We ran MACE-MPA-0 (machine-learned potential) on Co3FeSi4 (R3, No. 146) and found that its softest optical mode frequency at q = 0 (negative if unstable) is 160.1 1/cm.
When LiI (I4/mmm) is calculated with DFT (LDA), the softest optical mode frequency at q = 0 (negative if unstable) is 44.85 1/cm.
When CuCl (I4_1/amd, No. 141) is calculated with MACE-MPA-0 (machine-learned potential), the softest optical mode frequency at q = 0 (negative if unstable) is -64.69 1/cm.
When CaF2-type CoSi2 (-1% biaxial strain in the (001) plane) is calculated with PW91, the softest optical mode frequency at q = 0 (negative if unstable) is 323.0 1/cm.